First-principles data

crystal & space group & system & theory & heat of formation [eV/atom] & observed \\
\hline
NaGaGe2O6 & C2/c & - & r2SCAN meta-GGA & -1.95 & - \\
ZnNiPt₂O₆ & Cmmm & - & r2SCAN meta-GGA & -0.97 & - \\
Cs₂CdSn & Cmcm & - & r2SCAN meta-GGA & -0.30 & - \\
Cs2PtAs2 & P21/c & - & r2SCAN meta-GGA & -0.51 & - \\
Ni3Sn-type Mg₀.₇₅Cd₀.₂₅ & - & - & r2SCAN meta-GGA & -0.08 & formation enthalpy = -22.6 kJ/mol for CdMg3 (298 K) \\
LiMoF₆ & P1̄ & - & r2SCAN+U & -2.82 & - \\
KPdRhF₆ & R3 & - & r2SCAN meta-GGA & -1.95 & - \\
Cs₄Cr₆S₇ & Pm & - & r2SCAN+rVV10 & -1.03 & - \\
NaPb2PdF11 & Cm & - & r2SCAN meta-GGA & -2.10 & - \\
Eu3HF5 & Amm2 & - & r2SCAN meta-GGA & -3.51 & - \\
CoCl₃ & C2/m & spin polarization neglected & r2SCAN+rVV10 & -0.95 & - \\
gamma-In2Se3 & P61 & - & r2SCAN meta-GGA & -0.69 & In2Se3 (hexagonal): formation enthalpy = -326 kJ/mol \\
YSnF₇ & P2₁ & - & r2SCAN+rVV10 & -3.54 & - \\
ordered Cs₀.₇₅K₀.₂₅Cl & P4/mmm & - & r2SCAN+rVV10 & -2.27 & - \\
Li3Zr3N5 & R3m & - & r2SCAN meta-GGA & -1.46 & - \\
KNO & P2₁/c & - & r2SCANh & -0.83 & - \\
Eu₂HfO₄ & P2₁/c & - & r2SCAN meta-GGA & -3.42 & - \\
LaRuPH & P4/nmm & - & r2SCAN meta-GGA & -1.09 & - \\
Sr₃Mo₂O₅N₂ & I4/mmm & - & r2SCAN meta-GGA & -2.19 & - \\
CsYZn₂Po₄ & P3̄m1 & - & r2SCAN meta-GGA & -0.81 & - \\
Sc2FeIr5B2 & P4/mbm & - & DFT (PBE) & -0.71 & - \\
Mg₃ZrAu₄ & Im3̄m & - & r2SCAN meta-GGA & -0.55 & - \\
Pd₃H₂ & P3̄m1 & - & r2SCAN meta-GGA & -0.06 & - \\
CaMg₃Te₄ & Pmn2₁ & - & HSE06 hybrid DFT & -1.17 & - \\
Lu₂Mn₃Ni₁₄ & R3̄m & - & r2SCAN meta-GGA & -0.21 & - \\
ReON & R3m & - & DFT (PBE) & -0.51 & - \\
GaV₂O₅ & Cc & - & r2SCAN+U & -2.38 & - \\
Rb₃BO₃ & P6₃/m & - & DFT (PBE) & -1.84 & - \\
Mo2ReSi6 & I4/mmm & - & r2SCAN meta-GGA & -0.39 & - \\
Se₆Br₄ & C2/m & - & r2SCAN+D4 & 0.02 & - \\
La₂MgNiO₆ & R3̄ & - & r2SCAN meta-GGA & -2.83 & - \\
Mn₅Co₂Ga & Pmn2₁ & - & r2SCAN meta-GGA & -0.09 & - \\